{"compound": "hexagonal Ti4InBiN2 (titanium indium bismuth nitride)", "space_group": "P-6m2", "system": "(11-20) surface, 6.4 Å thick film", "method": "GGA-PBEsol", "electron work function [eV]": 3.70}